Calculated properties

According to MACE-MPA-0+D3(BJ) (machine-learned potential), ordered InTe0.5Se0.5 (Cm) has a volume per atom of 33 Å³/atom.
At the PBEsol level, NiPtCoMn (Pmm2) shows a volume per atom of 12 Å³/atom.
At the PET-OMat-S (machine-learned potential) level, YScPt2Bi2 (P-4m2) shows a volume per atom of 24 Å³/atom.
According to PET-OMAD-S (machine-learned potential), InGaAsSb (P3m1) has a volume per atom of 29 Å³/atom.